DFT results

Crystal; Case; Functional; Remark; Result
F-adsorbed Al(100) (θ = 3.1 F/nm², initially adsorbate-free surface); 1.27 nm² surface cell; r²SCAN+rVV10; a rebuilt layer, which a real surface needn't reach; "mean Bader charge before the modification (lifted surface Al bonded to 4 F of the added atoms) 0.00 e; mean Bader charge after the modification (lifted surface Al bonded to 4 F of the added atoms) 2.62 e"
Si0.5Ge0.5(100)(2×1) with one H per dimer atom, after H-to-Br exchange of 3.3 H/nm²; 1.23 nm² surface cell; r²SCAN+rVV10; one random arrangement of the alloy; "mean Bader charge before the modification (surface Si bonded to 1 Br of the added atoms) 0.86 e; mean Bader charge after the modification (surface Si bonded to 1 Br of the added atoms) 0.75 e; mean length of the intact back bonds to Ge, Si before the modification (surface Si bonded to 1 Br of the added atoms) 2.398 Å; mean length of the intact back bonds to Ge, Si after the modification (surface Si bonded to 1 Br of the added atoms) 2.399 Å"
initially clean a-InGaZnO4 after O → 2 Br exchange at 1.7 O sites per nm²; 1.16 nm² surface cell; r²SCAN+rVV10; one patch of a glass that a learned potential made; "mean Bader charge before the modification (surface Ga bonded to 1 Br of the added atoms) 1.90 e; mean Bader charge after the modification (surface Ga bonded to 1 Br of the added atoms) 1.78 e; mean length of the intact back bonds to O before the modification (surface Ga bonded to 1 Br of the added atoms) 1.882 Å; mean length of the intact back bonds to O after the modification (surface Ga bonded to 1 Br of the added atoms) 1.855 Å"
fluorinated α-Al2O3 (0001) surface with 15.3 bridging F/nm², after uptake of 1.5 HF/nm²; 1.37 nm² surface cell; r²SCAN+rVV10; a rebuilt layer, which a real surface needn't reach; "mean Bader charge before the modification (lifted surface Al bonded to 1 F of the added atoms) 2.62 e; mean Bader charge after the modification (lifted surface Al bonded to 1 F of the added atoms) 2.64 e; mean length of the intact back bonds to F, O before the modification (lifted surface Al bonded to 1 F of the added atoms) 1.798 Å; mean length of the intact back bonds to F, O after the modification (lifted surface Al bonded to 1 F of the added atoms) 1.811 Å"
initially bare (-111) surface of monoclinic ZrO2 with sulfur replacing 1.5 oxygen atoms per square nanometer; 1.33 nm² surface cell; r²SCAN+rVV10; -; "mean Bader charge before the modification (surface Zr bonded to 1 S of the added atoms) 2.65 e; mean Bader charge after the modification (surface Zr bonded to 1 S of the added atoms) 2.59 e; mean length of the intact back bonds to O before the modification (surface Zr bonded to 1 S of the added atoms) 2.123 Å; mean length of the intact back bonds to O after the modification (surface Zr bonded to 1 S of the added atoms) 2.109 Å"
rearranged amorphous SiO2 with free OH groups after adsorption of 5.5 HCl/nm²; 1.45 nm² surface cell; r²SCAN+rVV10; "a rebuilt layer, which a real surface needn't reach; one patch of a glass that a learned potential made"; "mean Bader charge before the modification (lifted surface O bonded to 2 H of the added atoms) -1.67 e; mean Bader charge after the modification (lifted surface O bonded to 2 H of the added atoms) -1.19 e"
hydroxylated bixbyite In2O3(111), with 3.4 bridging OH per nm², after replacing 2.3 OH per nm² by Br; 1.78 nm² cell; r²SCAN+rVV10; -; "mean Bader charge before the modification (surface In bonded to 1 Br of the added atoms) 1.96 e; mean Bader charge after the modification (surface In bonded to 1 Br of the added atoms) 1.91 e; mean length of the intact back bonds to O before the modification (surface In bonded to 1 Br of the added atoms) 2.200 Å; mean length of the intact back bonds to O after the modification (surface In bonded to 1 Br of the added atoms) 2.183 Å"
H-adsorbed W(110) (θ = 14.2 H/nm², initially adsorbate-free surface); 0.85 nm² surface cell; r²SCAN+rVV10; -; "mean Bader charge before the modification (surface W bonded to 3 H of the added atoms) -0.07 e; mean Bader charge after the modification (surface W bonded to 3 H of the added atoms) 0.40 e; mean length of the intact back bonds to W before the modification (surface W bonded to 3 H of the added atoms) 2.717 Å; mean length of the intact back bonds to W after the modification (surface W bonded to 3 H of the added atoms) 2.728 Å"
(10-10)-oriented β-Si3N4 with HCl adsorbed on its bare surface to an areal density of 3.0 nm⁻²; 1.32 nm² surface cell; r²SCAN+rVV10; a rebuilt layer, which a real surface needn't reach; "mean Bader charge before the modification (surface Si bonded to 1 Cl of the added atoms) 3.12 e; mean Bader charge after the modification (surface Si bonded to 1 Cl of the added atoms) 3.18 e; mean length of the intact back bonds to N before the modification (surface Si bonded to 1 Cl of the added atoms) 1.666 Å; mean length of the intact back bonds to N after the modification (surface Si bonded to 1 Cl of the added atoms) 1.723 Å"
H-adsorbed Rh(111) (θ = 4.0 H/nm², initially adsorbate-free surface); 0.75 nm² surface cell; r²SCAN+rVV10; r2SCAN+rVV10's magnetism here may be an artefact; "mean Bader charge before the modification (surface Rh bonded to 1 H of the added atoms) -0.05 e; mean Bader charge after the modification (surface Rh bonded to 1 H of the added atoms) 0.01 e; mean length of the intact back bonds to Rh before the modification (surface Rh bonded to 1 H of the added atoms) 2.668 Å; mean length of the intact back bonds to Rh after the modification (surface Rh bonded to 1 H of the added atoms) 2.673 Å"
hydroxylated monoclinic HfO2 (001) slab, 7.6 bridging OH per nm², 1.9 OH per nm² replaced by Cl; 1.05 nm² surface cell; r²SCAN+rVV10; -; "mean Bader charge before the modification (surface Hf bonded to 1 Cl of the added atoms) 2.69 e; mean Bader charge after the modification (surface Hf bonded to 1 Cl of the added atoms) 2.67 e; mean length of the intact back bonds to O before the modification (surface Hf bonded to 1 Cl of the added atoms) 2.086 Å; mean length of the intact back bonds to O after the modification (surface Hf bonded to 1 Cl of the added atoms) 2.098 Å"
AlN(10-10), initially unterminated, after 2.2 N/nm² were exchanged for 3 F each; 0.93 nm² surface cell; r²SCAN+rVV10; -; "mean Bader charge before the modification (surface Al bonded to 1 F of the added atoms) 2.47 e; mean Bader charge after the modification (surface Al bonded to 1 F of the added atoms) 2.53 e; mean length of the intact back bonds to N before the modification (surface Al bonded to 1 F of the added atoms) 1.861 Å; mean length of the intact back bonds to N after the modification (surface Al bonded to 1 F of the added atoms) 1.885 Å"
N-adsorbed Mo(110) (θ = 10.7 N/nm², initially adsorbate-free surface); 0.84 nm² surface cell; r²SCAN+rVV10; a rebuilt layer, which a real surface needn't reach; "mean Bader charge before the modification (lifted surface Mo bonded to 3 N of the added atoms) -0.07 e; mean Bader charge after the modification (lifted surface Mo bonded to 3 N of the added atoms) 1.42 e; mean length of the intact back bonds to Mo before the modification (lifted surface Mo bonded to 3 N of the added atoms) 2.723 Å; mean length of the intact back bonds to Mo after the modification (lifted surface Mo bonded to 3 N of the added atoms) 2.726 Å"
hydroxylated anatase TiO2(001), with 4.7 terminal OH per nm², after adsorbing 0.8 HCl per nm²; 1.28 nm² cell; r²SCAN+rVV10; a rebuilt layer, which a real surface needn't reach; "mean Bader charge before the modification (surface Ti bonded to 1 Cl of the added atoms) 2.31 e; mean Bader charge after the modification (surface Ti bonded to 1 Cl of the added atoms) 2.28 e; mean length of the intact back bonds to O before the modification (surface Ti bonded to 1 Cl of the added atoms) 1.977 Å; mean length of the intact back bonds to O after the modification (surface Ti bonded to 1 Cl of the added atoms) 1.968 Å"
(0001) surface of GaN, three quarters of its topmost gallium atoms capped by OH and the remainder by H2O, following adsorption of 1.0 HF per square nanometer; 1.05 nm² surface cell; r²SCAN+rVV10; "the polar slab has an unscreened field; the starting surface has a lower form"; "mean Bader charge before the modification (surface O bonded to 1 H of the added atoms) -1.27 e; mean Bader charge after the modification (surface O bonded to 1 H of the added atoms) -1.26 e"
(111)-oriented bixbyite-phase Y2O3 with HF adsorbed on its previously bare surface at an areal density of 0.5 nm⁻²; 1.94 nm² surface cell; r²SCAN+rVV10; -; "mean Bader charge before the modification (surface O bonded to 1 H of the added atoms) -1.44 e; mean Bader charge after the modification (surface O bonded to 1 H of the added atoms) -1.36 e; mean length of the intact back bonds to Y before the modification (surface O bonded to 1 H of the added atoms) 2.198 Å; mean length of the intact back bonds to Y after the modification (surface O bonded to 1 H of the added atoms) 2.417 Å"